NdNiO2 in P4/mmm, (101) surface; r²SCAN; work function 3.55 eV
monoclinic BiSb$_{3}$Te$_{6}$ in Pm, No. 6, temperature: 300, bands: hse06, doping: 19; Boltzmann transport in two models of scattering (r2SCAN's bands fitted to HSE06's, with spin-orbit coupling); two-signed Seebeck coefficient at 300 K 0.0 μV/K
cubic BaLa$_{2}$O$_{4}$ in Fd$\bar{3}$m, No. 227; AMSET without the carriers' screening of phonons (r2SCAN's bands fitted to HSE06's, with spin-orbit coupling); share of polar phonons in the pure crystal's scattering of electrons at 900 K 100 %; ratio of the best axis's peak power factor with electrons at 900 K by AMSET to the worst axis's at that doping 1.0; peak power factor with electrons at 900 K by AMSET along the best axis 4.4 μW/(cm K²); conductivity with 10¹⁹ electrons per cm³ at 900 K by AMSET 7 S/cm; mobility with 10¹⁹ electrons per cm³ at 900 K by AMSET 4 cm²/(V s)
LiNb2O5 in P1, (111) surface; r²SCAN (remark: may be polar); surface energy 0.92 J/m2
rhombohedral ScNbNi$_{2}$Sn$_{2}$ in R3m, No. 160; r2SCAN+rVV10; volume 18.1 Å³/atom
MgBeSi2As4 in I-4, temperature: 900, bands: hse06, carriers: holes, doping: 19; AMSET without the carriers' screening of phonons (r2SCAN's bands fitted to HSE06's, without spin-orbit coupling); Seebeck coefficient with 10¹⁹ holes per cm³ at 900 K by AMSET 517 μV/K; peak power factor with holes at 900 K by AMSET 53.7 μW/(cm K²); peak power factor with holes at 900 K by AMSET along the best axis 56.1 μW/(cm K²); ratio of the best axis's peak power factor with holes at 900 K by AMSET to the worst axis's at that doping 1.1; peak figure of merit with holes at 900 K for an assumed lattice 2.19
hexagonal Sr$_{3}$(BO$_{3}$)P in P6$_{3}$/mmc, No. 194; r²SCAN; lattice thermal conductivity in its best direction at 300 K by the Boltzmann equation in r2SCAN 3.06 W/(m K)
tetragonal PTO; r2SCAN+rVV10; bulk modulus 90 GPa; vs observed: bulk modulus 85.7 GPa (tetragonal perovskite, X-ray diffraction)